Computed values

hydroxylated monoclinic HfO2(-111), with 2.3 terminal OH, 2.3 bridging OH and 2.3 H2O per nm², F atom (in C4F5; bonded to C; F-C 1.31 Å; one of 2 alike) of reacted hexafluorobutadiene (split into F (on Hf) and C4F5 (on O)), coverage 0.76 per nm² by PBEsol ΔSCF on r²SCAN+rVV10 geometries (remark: its lab check passed, but had no case like this; other products may be lower) -> binding energy E_b of the fluorine 1s level with respect to the vacuum level of the surface without adsorbates (calibrated to one measured line) 692.97 eV